## Al1 C4 Hf2 Ta1 (Pmmm, no. 47)
GGA-PBEsol results
remark: without LO-TO splitting
highest phonon wavenumber at q = 0 (without LO–TO splitting): 720 1/cm